First-principles data

PBEsol on HSE06 geometries predicts that the B-Y pair (B$_{Al}$–Y$_{Al}$) in wurtzite AlN (charge -1, spin 1/2, about Cs symmetry, nucleus: Al with 4 N at 1.89 to 1.92 Å, 3.13 Å from the atom with the most spin, mean of 2 alike) has a quadrupole coupling constant C$_{Q}$(²⁷Al) of -2.40 MHz and a ∫(ρ↑ − ρ↓) dV over the atom's Voronoi cell of 0.018 electrons.